First-principles data

Formula	Functional	Carbon-hydrogen distance in the activated complex (bond being broken) [Å]	Modulus of the imaginary harmonic frequency of the transition structure on a rigid slab [1/cm]	net QTAIM charge on the adsorbate in the transition state [e]	E_ZPE(TS) − E_ZPE(IS) [eV]
CH3C(C)C(CH2)CH3* dissociation to CH3C(C)C(CH)CH3* + H* at the (0001) surface of ruthenium	rev-vdW-DF2	1.49	789	-0.77	-0.12